DFT results

Within PET-OMat-S (machine-learned potential), a (1 1 0)-oriented diamond-cubic germanium surface (H-terminated 6.0 Å slab) is found to have a surface formation energy with respect to the bulk and H$_{2}$ molecules of 0.251 J m-2.